r2SCAN+D4 run on S4I in No. 15 finished: volume = 31.2 Å³ per atom
r2SCAN+rVV10 run on CmTeCl in No. 129 finished: energy of formation = -2.05 eV per atom
DFT-PBE run on YPtGa in No. 62 finished: bulk modulus = 113 GPa
DFT-PBE run on Sm2CrO6 in No. 15 (remark: 4f moments left out) finished: net moment = 0.00 μB per atom
r2SCAN+U run on FeCrO4(OH) in No. 2 finished: largest atomic moment = 3.98 μB, magnetisation = 0.00 T, lead of parallel spins over the best other order = -103 meV per magnetic atom
DFT-r2SCAN run on RbAuF4 in Pm-3m finished: calculated least direct gap = 3.21 eV
r2SCAN+rVV10 run on Na3YCl6 in Fm-3m finished: energy of formation = -2.20 eV per atom
DFT-r2SCAN run on K2OsAs2 in Ibam finished: density = 4.76 g/cm³, energy above competing phases = 131 meV/atom, cohesive energy = 3.45 eV/atom, states at Fermi level = 0.68 per eV per atom